HSE06 + SOC predicts that positive charge carriers (holes) in LiBaP (space group P6₃/mmc) has a peak relaxation-time-normalized power factor at 300 K of 6.5 ×10¹⁰ W/(m K² s), a peak relaxation-time-normalized power factor at 600 K of 21 ×10¹⁰ W/(m K² s) and a peak relaxation-time-normalized power factor at 900 K of 43 ×10¹⁰ W/(m K² s).
r2SCAN+rVV10 and r2SCAN gives Ba₂CaBi₂ (space group Cmc2₁) a wavenumber of the most intense infrared band of 85 cm^-1, an IR intensity of the most intense mode of 161 km/mol, an IR intensity summed over all modes of 691 km/mol and a max. polar LO freq. of 203 cm^-1.